Calculated properties

Ni2TaTe2 in Pnma, #62 by a learned potential, quasi-harmonic to first order, on a structure that the potential relaxed and DFT didn't -> thermal expansion along c at 300 K by a learned potential 7.7 10⁻⁶/K
Ni2Y2O7 in Fd-3m, #227 by a learned potential, quasi-harmonic to first order, on a structure that the potential relaxed and DFT didn't -> thermal expansion along c at 300 K by a learned potential 6.8 10⁻⁶/K
Sc3O in P-3m1, #164 by a learned potential, quasi-harmonic to first order, on a structure that the potential relaxed and DFT didn't -> thermal expansion along c at 300 K by a learned potential 16.0 10⁻⁶/K
Ru15IrSi16 in Fm-3m by a learned potential, quasi-harmonic to first order, on a structure that the potential relaxed and DFT didn't -> thermal expansion along c at 300 K by a learned potential 8.0 10⁻⁶/K